Computed values

crystal & space group & system & method & result \\
\hline
tetragonal C$_2$SiN$_4$ & I-42d, no. 122 & - & HSE06@PBE & calculated minimum direct band gap 4.378 eV \\
monoclinic HfTaN & Pm, no. 6 & Pm order with 42% unlike pairs & DFT-PBEsol & ΔE$_f$ -1.24 eV per atom \\
MoRu2Al & Fm-3m & - & BLYP & V/N 14.9 A^3/atom \\
hcp Y & - & - & BLYP & lowest optical phonon frequency at Γ (imaginary shown as negative) 83.57 cm^-1 \\